{"compound": "the reaction Mo(CH2CHCH2)Cp(CO)2* → Mo(CH2CHCH2)(CO)2* + (Cp)* on Mo(110) precovered with 4.6 O per nm²", "system": "1.75 nm² cell", "method": "optB88-vdW//rev-vdW-DF2", "remark": "the same calculation in rev-vdW-DF2 missed its lab check on clean surfaces' barriers; the barrier may be too high, as the path starts above the reactants' lowest state; DFT didn't follow the whole path; the clean surface's value is doubtful", "energy of the transition state less that on the clean surface, both relative to the gas [eV]": 1.26}
{"compound": "elementary step AlCl3* → AlCl2* + Cl* on the Al/Ni-terminated NiAl(110) surface precovered by 1.2 iPr-amd nm⁻²", "system": "1.64 nm² cell, iPr-amd: N,N'-diisopropylacetamidinate", "method": "rev-vdW-DF2", "remark": "this method missed its lab check on clean surfaces' barriers; the barrier may be too high, as the path starts above the reactants' lowest state; the clean surface's cell may differ in width", "energy of the transition state less that on the clean surface, both relative to the gas [eV]": 0.19}
{"compound": "the reaction Rh(C2H4)2(acac)* → Rh(C2H4)(acac)* + C2H4* on Rh(211) precovered with 11.2 B per nm²", "system": "1.78 nm² cell, acac: acetylacetonate", "method": "optB88-vdW//rev-vdW-DF2", "remark": "the same calculation in rev-vdW-DF2 missed its lab check on clean surfaces' barriers; DFT didn't follow the whole path; it binds differently on the clean surface", "energy of the transition state less that on the clean surface, both relative to the gas [eV]": -0.19}
{"compound": "reaction Ir(EtCp)(chd)* → Ir(cyclo[C(CHCH3)CHCHCHCH])(chd)* + H* on Ir(111) precovered with 3.7 NH per nm²", "system": "1.61 nm² cell, chd: 1,3-cyclohexadiene", "method": "r2SCAN+rVV10//rev-vdW-DF2", "remark": "the same calculation in rev-vdW-DF2 missed its lab check on clean surfaces' barriers; the layer has a lower arrangement that the search missed; the search may have missed a lower arrangement of the layer; it binds differently on the clean surface", "energy of the transition state less that on the clean surface, both relative to the gas [eV]": 0.97}
{"compound": "the reaction SiH2I2* → SiH2I* + I* on Ru/Si-terminated CsCl-type RuSi(110) precovered with 12.3 F per nm²", "system": "0.97 nm² cell", "method": "optB88-vdW//rev-vdW-DF2", "remark": "the same calculation in rev-vdW-DF2 missed its lab check on clean surfaces' barriers; the layer has a lower arrangement that the search missed; the surface itself rearranges; counts from the reactant's rearranged layer; the top may be too high, as its layer is in a higher form than the reactant's; may include a further rebuilding of the surface; only an estimate, as no saddle converged; it binds differently on the clean surface; the clean surface's value is doubtful; further bonds break past the saddle", "energy of the transition state less that on the clean surface, both relative to the gas [eV]": 2.33}
{"compound": "reaction SiF* → F* + Si* on Si-terminated NbSi2(10-12) precovered with 13.7 Si per nm²", "system": "A = 1.53 nm²", "method": "RPBE//rev-vdW-DF2", "remark": "the layer has a lower arrangement that the search missed; the surface itself rearranges", "energy of the transition state less that on the clean surface, both relative to the gas [eV]": -0.22}
{"compound": "elementary step SiH3Cl* → SiH2Cl* + H* on the Si termination of CoSi2(111) at 9.9 nm⁻² Cl precoverage", "system": "A = 1.12 nm²", "method": "r2SCAN+rVV10//rev-vdW-DF2", "remark": "the same calculation in rev-vdW-DF2 missed its lab check on clean surfaces' barriers; the layer has a lower arrangement that the search missed; the surface itself rearranges; the layer rearranges into a higher form than its reference, and a lower one may exist; may include a further rebuilding of the surface; DFT didn't follow the whole path; the clean surface's value is doubtful", "energy of the transition state less that on the clean surface, both relative to the gas [eV]": 1.85}
{"compound": "reaction MoO2Cl2* → MoOCl2* + O* on Si-terminated tetragonal MoSi2(112) precovered with 4.0 N(CH3)2 per nm²", "system": "A = 1.24 nm²", "method": "optB88-vdW//rev-vdW-DF2", "remark": "the same calculation in rev-vdW-DF2 missed its lab check on clean surfaces' barriers; the surface itself rearranges", "energy of the transition state less that on the clean surface, both relative to the gas [eV]": 0.01}
{"compound": "the reaction Ru(acac)2(CO)2* → Ru(acac)(CO)2* + acac* on Al-terminated RuAl(100) precovered with 22.3 Ru per nm²", "system": "1.61 nm² cell, acac: acetylacetonate", "method": "r2SCAN+rVV10//rev-vdW-DF2", "remark": "the same calculation in rev-vdW-DF2 missed its lab check on clean surfaces' barriers; the program warned about an electronic state; the search may have missed a lower arrangement of the layer; the clean surface was searched harder than the layer; DFT didn't follow the whole path; it binds differently on the clean surface", "energy of the transition state less that on the clean surface, both relative to the gas [eV]": -1.59}
{"compound": "dissociation of adsorbed CH3CH2OH to adsorbed CH3CH2O and H on Ru(0001) with 2.5 preadsorbed acetylacetonate ligands per nm²", "system": "1.59 nm² cell, acac: acetylacetonate", "method": "optB88-vdW//rev-vdW-DF2", "remark": "the same calculation in rev-vdW-DF2 missed its lab check on clean surfaces' barriers; the barrier may be too high, as the path starts above the reactants' lowest state; the clean surface's cell may differ in width", "energy of the transition state less that on the clean surface, both relative to the gas [eV]": 0.05}
{"compound": "adsorbed SiH2I2 → adsorbed SiH2I + adsorbed I on Co/Si-terminated CoSi(100) bearing 0.6 iPr-dad ligands per nm²", "system": "1.56 nm² cell, iPr-dad: 1,4-diisopropyl-1,4-diazabutadiene", "method": "rev-vdW-DF2", "remark": "this method missed its lab check on clean surfaces' barriers; the clean surface's value is doubtful; the clean surface's cell may differ in width", "energy of the transition state less that on the clean surface, both relative to the gas [eV]": -0.09}
{"compound": "the reaction WOF4* → WOF3* + F* on Si-terminated tetragonal WSi2(112) precovered with 3.2 N(CH3)2 per nm²", "system": "1.24 nm² cell", "method": "rev-vdW-DF2", "remark": "this method missed its lab check on clean surfaces' barriers; DFT didn't follow the whole path; the clean surface's value is doubtful", "energy of the transition state less that on the clean surface, both relative to the gas [eV]": 0.36}
{"compound": "the reaction MoO2Cl2* + H* → MoO2Cl* + HCl* on Si-terminated Mo3Si(110) precovered with 14.8 H per nm²", "system": "1.35 nm² cell", "method": "optB88-vdW//rev-vdW-DF2", "remark": "the same calculation in rev-vdW-DF2 missed its lab check on clean surfaces' barriers; the layer rearranges into a higher form than its reference, and a lower one may exist", "energy of the transition state less that on the clean surface, both relative to the gas [eV]": 0.48}
{"compound": "Ti(C6H6)2* → Ti(C6H6)* + C6H6* step on Si-terminated C54 TiSi2(111) at an I pre-coverage of 5.5 nm⁻²", "system": "A = 1.82 nm²", "method": "RPBE//rev-vdW-DF2", "remark": "DFT didn't follow the whole path; it binds differently on the clean surface; the clean surface's value is doubtful", "energy of the transition state less that on the clean surface, both relative to the gas [eV]": -0.48}
{"compound": "Si2Cl6* → 2 SiCl3* reaction on the mixed nickel/silicon-terminated NiSi(111) carrying 2.6 PF3 nm⁻²", "system": "A = 1.16 nm²", "method": "RPBE//rev-vdW-DF2", "remark": "only an estimate, as no saddle converged; the clean surface's value is doubtful; further bonds break past the saddle; it binds differently on the clean surface", "energy of the transition state less that on the clean surface, both relative to the gas [eV]": 1.90}
{"compound": "reaction Rh(CH2CHCH2)(CO)2* → Rh(CH2CHCH2)(CO)* + CO* on Si-terminated MnP-type RhSi(011) (axes b < a < c) precovered with 3.8 N(CH3)2 per nm²", "system": "A = 1.58 nm²", "method": "RPBE//rev-vdW-DF2", "remark": "the clean surface's value is doubtful", "energy of the transition state less that on the clean surface, both relative to the gas [eV]": 2.35}
{"compound": "CuAl2(001) surface reaction AlH(CH3)2* → Al(CH3)2* + H* (θ phase, Al-terminated slab, 9.6 at./nm² of preadsorbed Cl)", "system": "A = 1.46 nm²", "method": "r2SCAN+rVV10//rev-vdW-DF2", "remark": "the same calculation in rev-vdW-DF2 missed its lab check on clean surfaces' barriers; the layer has a lower arrangement that the search missed; the surface itself rearranges; the layer rearranges into a higher form than its reference, and a lower one may exist; may include a further rebuilding of the surface; it binds differently on the clean surface", "energy of the transition state less that on the clean surface, both relative to the gas [eV]": -0.01}
{"compound": "Si3H8(ads) → SiH3SiH2(ads) + SiH3(ads) on TaSi2(10-12) (Si termination, Br precoverage 7.9 nm⁻²)", "system": "A = 1.53 nm²", "method": "RPBE//rev-vdW-DF2", "remark": "the layer has a lower arrangement that the search missed; the surface itself rearranges; the layer rearranges into a higher form than its reference, and a lower one may exist; may include a further rebuilding of the surface; only an estimate, as no saddle converged; it binds differently on the clean surface; the clean surface's value is doubtful", "energy of the transition state less that on the clean surface, both relative to the gas [eV]": 3.84}
{"compound": "the reaction SiHCl3* → SiCl3* + H* on Ni-terminated δ-Ni2Si(100) (axes b < a < c) precovered with 22.9 Ni per nm²", "system": "1.05 nm² cell", "method": "RPBE//rev-vdW-DF2", "remark": "the saddle is mainly another motion than the bond's breaking; it binds differently on the clean surface", "energy of the transition state less that on the clean surface, both relative to the gas [eV]": 0.61}
{"compound": "the reaction ScCp2Cl* + H* → ScCpCl* + CpH* on Al/Sc-terminated Al3Sc(111) precovered with 10.3 H per nm²", "system": "2.03 nm² cell", "method": "optB88-vdW//rev-vdW-DF2", "remark": "the same calculation in rev-vdW-DF2 missed its lab check on clean surfaces' barriers; only an estimate, as no saddle converged; the clean surface's cell may differ in width; the clean surface's value is doubtful; it binds differently on the clean surface", "energy of the transition state less that on the clean surface, both relative to the gas [eV]": 1.25}
{"compound": "reaction TiCl4* → TiCl3* + Cl* on Al-terminated γ-TiAl(110) precovered with 8.8 Cl per nm²", "system": "A = 1.37 nm²", "method": "optB88-vdW//rev-vdW-DF2", "remark": "the same calculation in rev-vdW-DF2 missed its lab check on clean surfaces' barriers; the layer has a lower arrangement that the search missed; the surface itself rearranges; the layer rearranges into a higher form than its reference, and a lower one may exist; the search may have missed a lower arrangement of the layer; may include a further rebuilding of the surface; the layer is metastable; only an estimate, as no saddle converged; it binds differently on the clean surface", "energy of the transition state less that on the clean surface, both relative to the gas [eV]": 4.13}